DFT results

compound & space group & system & functional & remark & result \\
\hline
cubic magnesium aluminum oxide & Fd-3m, #227 & spinel structure, in shear on (111) along [-1-12], other stresses relaxed & RPBE & past the first instability in r2SCAN & τ$_{true}$(γ = 24.5%) 16.3 GPa; τ$_{true}$(γ = 28%) 17.1 GPa; τ$_{true}$(γ = 31.5%) 17.1 GPa; τ$_{true}$(γ = 33.2%) 16.9 GPa; τ$_{true}$(γ = 35%) 16.5 GPa \\
cubic aluminum nitride & F-43m, #216 & in shear on (111) along [-1-12], other stresses relaxed & RPBE & past the first instability in r2SCAN & τ$_{true}$(γ = 42%) 30.5 GPa \\